CaNi2P2 (space group I4/mmm), partner: Cu(111), face: (0 0 1)
functional: r2SCAN
W_adh with Cu(111) (DFT, r²SCAN): 1.96 J/m²
r2SCAN wetting ratio with Cu(111): 0.625

Sc6Os7Al16 (space group Fm-3m), partner: Cu(111), face: (1 1 0)
functional: r2SCAN
W_adh with Cu(111) (DFT, r²SCAN): 2.81 J/m²
r2SCAN wetting ratio with Cu(111): 0.896

Mg2Ir5SiB2 (space group P4/mbm), partner: Cu(111), face: (0 0 1)
functional: r2SCAN
W_adh with Cu(111) (DFT, r²SCAN): 3.64 J/m²
r2SCAN wetting ratio with Cu(111): 1.16

Hf2Sn (space group P63/mmc), partner: Cu(111), face: (1 1 0)
functional: r2SCAN
W_adh with Cu(111) (DFT, r²SCAN): 2.55 J/m²